## Cu(111) (clean surface), dimethylbis(methylcyclopentadienyl)hafnium adsorbed, surface cell area 1.48 nm²
rev-vdW-DF2//r2SCAN+rVV10 results
remark: this method missed its lab check on desorption
ΔE_ads for the molecularly adsorbed state (negative = stable): -0.84 eV

## W(110) (clean surface), reaction TaCl5 → TaCl4* + Cl* at a full inhibitor layer of aniline (bound by aniline → C6H6N* + ½ H2; 2.7 per nm²), 1.48 nm² supercell, gas pressure 10 Pa
transition-state theory on r2SCAN+rVV10 results
remark: not checked against measurements; an unconfirmed saddle; the product can fall back, so it assumes a further step that takes 1 s; with estimated vibrations
log10 of the net turnover frequency in s⁻¹ at 250 °C, neglecting competing reactions: -1.9
log10 of the net turnover frequency in s⁻¹ at 400 °C, neglecting competing reactions: -4.7
log10 of the net turnover frequency in s⁻¹ at 550 °C, neglecting competing reactions: -6.3

## Ru(0001), with a quarter layer of O in hcp hollows (2×2), tetrakis(tert-butoxo)hafnium adsorbed, 1.76 nm² cell
optB88-vdW//r2SCAN+rVV10 results
remark: not checked against measurements; includes a rearrangement of the surface
ΔE_ads for the molecularly adsorbed state (negative = stable): -1.85 eV

## clean (100) surface of TiN, reaction Mo(cht)(CO)3 → Mo(cht)(CO)2* + CO* (and then CO leaves to the gas; Mo(cht)(CO)3 = tricarbonyl(cycloheptatriene)molybdenum) at a full inhibitor layer of acetylacetone (enol) (bound by Hacac → C5H7O2* + ½ H2; 3.4 per nm²), less one molecule per cell,, 1.78 nm² supercell, gas pressure 10 Pa
transition-state theory on optB88-vdW//r2SCAN+rVV10 results
remark: not checked against measurements; a spectator ligand has slipped on or left its metal; with estimated vibrations
log10 of the net turnover frequency in s⁻¹ at 150 °C, neglecting competing reactions: -10.2
log10 of the net turnover frequency in s⁻¹ at 250 °C, neglecting competing reactions: -8.4
log10 of the net turnover frequency in s⁻¹ at 350 °C, neglecting competing reactions: -7.4

## amorphous SiO2 surface with an OH density of 4.1 nm⁻², reaction O-[C3H9Si]* + Ni(dmap)2 → O-Ni(dmap)* + [C3H9Si]dmap (Ni(dmap)2 = bis(1-dimethylamino-2-propoxo)nickel) at a full inhibitor layer of (dimethylamino)trimethylsilane (bound by SiMe3(NMe2) + H* → SiC3H9* + C2H7N; 2.8 per nm²), less one molecule per cell,, surface cell area 1.45 nm²
ωB97M-V//r2SCAN+rVV10 results
remark: not checked against measurements; one patch of a glass that a learned potential made; the slab has a lower form
ΔETS (vs. separated reactants): 1.62 eV
Ea from the adsorbed state: 2.68 eV
ΔE, separated reactants → separated products: 1.35 eV

## amorphous HfO2 with 6.7 F per nm², reaction Hf(MeCp)2Me(OMe) → Hf(MeCp)2(OMe)* + Me* (Hf(MeCp)2Me(OMe) = methoxo(methyl)bis(methylcyclopentadienyl)hafnium), 1.19 nm² cell, gas at 10 Pa
transition-state theory on ωB97M-V//r2SCAN+rVV10 results
remark: r2SCAN+rVV10 missed its lab check on sticking probabilities; a lower path may exist; crowded by its periodic images; one patch of a glass that a learned potential made; the slab has a lower form
log10 of the rate constant from the adsorbed state in s⁻¹ at 250 °C: 3.4